## Zr4GeP7 (space group Pm)
LDA results
theoretical bandgap: 0.0 eV

## titanium(IV) oxide (TiO2) (space group P4_2/mnm), lattice fixed to that of SnO2
PBE results
B0: 74 GPa
experimental value: unstrained TiO2 (rutile, P42/mnm): bulk modulus 215 GPa

## Ta2W3Re (space group Cmm2)
MACE-MPA-0 (machine-learned potential) results
atomic volume: 17 Å^3/atom

## LiNi2Sn (space group Fm-3m), +1% biaxial strain in the (110) plane
PBE results
density: 7.352 g/cm3
mean NN distance: 2.592 Å
minimum first-shell coordination distance d_min of Ni: 2.588 Å
longest Ni bond length in the first coordination shell: 2.637 Å
lattice strain Δd/d0 of the (110) planes: -0.826 %